Calculated properties

TaIr (space group Pm-3m) was studied in r2SCAN+SOC, where its density of states N(E) averaged over approximately EF ± 0.2 eV equals 1.240 states/eV per atom.